[PBEsol ΔSCF on r2SCAN+rVV10 geometries] amorphous HfO2 surface at a coverage of 6.7 OH per nm², surface Hf atom (bonded to 6 O, and to Cl of the adsorbate; 1.4 Å below the adsorbate-free surface's top heavy atom) beside intact adsorbed NbCl5, surface concentration Γ = 0.84 nm⁻² (remark: its lab check passed, but had no case like this; one small patch, and a learned potential made the glass; a bond of the surface opens; less sure for a transition metal in a compound): Hf 4f7/2 relative binding energy (substrate line set to zero) = 0.66 eV